Calculated properties

compound & symmetry & theory & remark & PtS2–PtSe2 mixing energy (R-3m endmembers as reference) [meV atom⁻¹] \\
\hline
Pt4SeS7 & Pm & LDA & doubtful: it includes the strain energy of another functional's geometry & 2.038 \\